Fe$_4$Ni$_3$Pt$_3$V$_2$ [I4/mmm]
functional: optPBE-vdW
remark: doubtful: it includes the strain energy of another functional's geometry
energy of mixing from VFe2Pt3 and VFe2Ni3 in the P4/mmm structure: -17.96 meV/atom